First-principles data

formula; space group; case; method; remark; result; experiment
Ag4C2SO5; No. 6; -; r²SCAN; doubtful: the cell and its end members may not have kept one structure; formation energy referenced to the P21/m phases of Ag2CO3 and Ag2CS3 2.355 meV per atom; -
Sn2HfSiO6; No. 146; -; r2SCAN+rVV10; -; "lattice parameter a 5.065 Å; lattice parameter c 20.41 Å; crystal density 5.933 g/cm^3; mean NN distance 1.896 Å; minimum first-shell coordination distance d_min of Sn 2.142 Å; maximum first-shell bond length around tin 2.147 Å"; -
Ru5Ge; P2/m; -; r2SCAN+SOC; -; E_f 0.09 eV atom⁻¹; -
BaB2SiS6; No. 1; -; r²SCAN; -; lowest Γ-point phonon frequency excluding acoustic modes (imaginary reported as negative) 81.56 1/cm; -
intermetallic TaRe3; No. 10; -; PET-MAD-S 1.6 (machine-learned potential); -; "VRH shear modulus G 91.57 GPa; E_Hill 242.7 GPa; Voigt-Reuss-Hill Poisson ratio ν_VRH 0.325; polycrystalline P-wave velocity 4.216 km s⁻¹; polycrystalline transverse sound velocity 2.146 km s⁻¹; elastic Debye temperature θ_D 287.5 K"; -
rock-salt ScN; No. 225; -1.5% biaxial strain parallel to (110); r²SCAN; -; "crystal density 4.405 g/cm^3; mean NN distance 2.215 Å; minimum first-shell coordination distance d_min of Sc 2.215 Å; maximum first-shell bond length around scandium 2.240 Å; ε_zz (z normal to the (110) plane) 0.696 %"; unstrained ScN (cubic, Fm-3m): density = 4.21 g/cm³ (theoretical (fully dense) density)
intermetallic Nb10FeRe; No. 139; -; MACE-MPA-0 (machine-learned potential); -; volume 17.4 A^3/atom; -
intermetallic V2Ru; No. 139; -; LDA; -; bulk modulus 270 GPa; -
AlGaN2; P4/nmm; 2 + 2 superlattice; r²SCAN; -; "crystal density 5.858 g/cm^3; mean NN distance 2.026 Å; lattice parameter a 2.921 Å; lattice parameter c 8.288 Å; mean interatomic distance between aluminum and its 6 nearest neighbouring atoms 2.051 Å; mean interatomic distance between gallium and its 6 nearest neighbouring atoms 2.084 Å"; -
yttrium tin sulfide Y2SnS4; No. 12; -; LDA; -; "VRH shear modulus G 25.51 GPa; E_Hill 66.19 GPa; Voigt-Reuss-Hill Poisson ratio ν_VRH 0.297; polycrystalline P-wave velocity 4.670 km s⁻¹; polycrystalline transverse sound velocity 2.509 km s⁻¹"; -
C; No. 166; ε = +3.6% along [0001], all other strain components zero; vdW-DF-C09; -; lowest Γ-point phonon frequency excluding acoustic modes (imaginary reported as negative) 32.01 1/cm; -
intermetallic Nd2Ir3Pt; No. 166; -; r²SCAN; -; "density of states within about 0.4 eV of the Fermi energy 1.379 states/eV per atom; spin polarisation of the electronic states near the Fermi level 63.86 %; highest spin magnetic moment among all atomic sites 3.349 μ_B; formation energy referenced to the Fd-3m phases of NdPt2 and NdIr2 -1.309 meV per atom"; -